crystal, symmetry, case, theory, remark, result, lab value
AcRhH6, R-3m, "Ni incorporated on the Rh sublattice, site fraction 1/4", DFT (r2SCAN), "doubtful: the moment doesn't fit the electron count, so bands are partly filled on this k-mesh", net spin moment of the cell 0.627 μB; largest spin moment on one atom 0.225 μB, -
Fe3In, P63/mmc, -, PBEsol+DMFT, -, largest lasting moment of a d shell in the paramagnet 1.981 μB; largest instantaneous moment of a d shell 2.443 μB, -
NaSrRu2O6, Pmc21, -, DFT-PBEsol, doubtful, spin polarisation near the Fermi level 9.12 %, -
AgBS2, I-42d, -, DFT (r2SCAN), -, volume 16 Å³/atom, -
Pt4AuCu, P4/mmm, "neutral Au vacancy, 24-atom host supercell, chemical potentials taken from the elemental phases", MS-B86bl, doubtful: it includes the strain energy of another functional's geometry, formation energy 1.0 eV, -
Ta4AlC3 MAX phase, -, "Cd incorporated on the Al sublattice, 25% Cd substitution", hybrid DFT (HSE06), -, density of states within about 0.4 eV of the Fermi level 0.236 states/eV per atom, -
Hf2SSe3, P2/m, -, DFT (r2SCAN), doubtful: it includes the strain energy of another functional's geometry, formation energy -1.6 eV/atom, -
Pd5Ag4Zn, P4/mmm, -, DFT-PBEsol, -, volume 15 Å³/atom, -
SrSb2(110) surface, P21/m, 6.4 Å thick layer, hybrid DFT (HSE06), -, theoretical smallest direct gap 0.505 eV, -
MgSc4PtCu2, R-3m, "(10-10) surface, 4.0 Å film", DFT-PBEsol, -, work function 3.3 eV, -
In2Te5(I), Cc, "Sn incorporated on the Te sublattice (site 1 of 5), 5% Sn substitution", r2SCAN+D3(BJ), -, mean distance from the doped site to its 3 nearest neighbours 2.903 Å; change in volume per atom -0.177 %, -
bcc Sr(111) surface, -, 8.1 Å thick layer, WC, -, work function 1.0 eV, "Sr (phase not stated): work function 2.59 eV (polycrystal, not well substantiated, thermionic)"
Au2InAl3, P-4m2, "Ge incorporated on the In sublattice, site fraction 1/4", AM05, doubtful: it includes the strain energy of another functional's geometry, substitution energy 0.3 eV, -
K2AgAuZrTe4, C222, -, DFT (r2SCAN), -, formation energy -0.9 eV/atom, -
NiPtAl, Pnma, -, DFT-PBEsol, -, volume 13 Å³/atom, -
PdPS, P213, -, PBEsol+DMFT, -, largest lasting moment of a d shell in the paramagnet 0.048 μB; largest instantaneous moment of a d shell 0.896 μB; mass enhancement of the quasiparticles 1.046, -